VAu in P4/mmm
functional: DFT-PBEsol
net moment: 0.0 μB/atom

Mn-Fe-Sn compound MnFeSn in Pnma, no. 62
functional: vdW-DF
net moment: 1.9 μB/atom

Mo-Au compound MoAu<sub>5</sub> in P2/m, no. 10
functional: DFT (LDA)
net moment: 0.0 μB/atom

KGdTe<sub>2</sub> (potassium gadolinium telluride) in R-3m, no. 166
functional: DFT-r2SCAN
net moment: 1.8 μB/atom

Fe<sub>3</sub>GaN (iron gallium nitride) in Cmcm, no. 63, +0.5% biaxial strain parallel to (001)
functional: DFT-r2SCAN
net moment: 1.4 μB/atom

Co-Ag-Cu-In compound Co<sub>2</sub>AgCu<sub>2</sub>In in P-6m2, no. 187
functional: DFT-PBEsol
net moment: 0.4 μB/atom

defect chalcopyrite manganese gallium selenide, uniaxially strained by +0.5% along [001]
functional: DFT-r2SCAN
net moment: 0.7 μB/atom

VSeS in Pm, no. 6, keeping the TaSeS lattice
functional: HSE06+D3(BJ)
net moment: 0.4 μB/atom

Rb<sub>3</sub>CrH<sub>6</sub> (rubidium chromium hydride) in Fm-3m, no. 225
functional: N12
net moment: 0.3 μB/atom

Mn-Pt-Co compound MnPt<sub>2</sub>Co<sub>3</sub> in C2/m, no. 12, [010] axis strained by +1.5%, remaining dimensions unchanged
functional: DFT-PBEsol
net moment: 1.4 μB/atom

cubic Laves phase Co<sub>2</sub>Hf
functional: DFT-r2SCAN
net moment: 0.7 μB/atom

CuCr5Se8 in F-43m, -2.4% biaxial strain in the (001) plane
functional: DFT-PBEsol
net moment: 1.1 μB/atom

Y-Fe-Al compound YFe<sub>2</sub>Al<sub>2</sub> in I4/mmm, no. 139
functional: mBEEF
net moment: 0.7 μB/atom

SrPdFeAs<sub>2</sub> (strontium palladium iron arsenide) in F222, no. 22
functional: DFT-HSE06
net moment: 0.0 μB/atom

Ir-Co-Ag compound IrCo<sub>3</sub>Ag in R3m, no. 160
functional: vdW-DF-cx
net moment: 1.0 μB/atom

OsBaSbO<sub>6</sub> in P312, no. 149
functional: DFT (LDA)
net moment: 0.2 μB/atom